DFT results

* amorphous Si3N4 with 4.3 NH2 and 4.3 NH per nm², band of the symmetric N-H stretch of weakly hydrogen-bonded NH2 bonded to Si (one mode per cell) at the reacting site before the step N-H* + SiMe3(NMe2) → N-SiMe3* + HNMe2, 1.2 nm² cell: rev-vdW-DF2 (remark: not checked against measurements; one small patch, and a learned potential made the glass) infrared intensity (per cell, field normal to the surface) 3.0 km/mol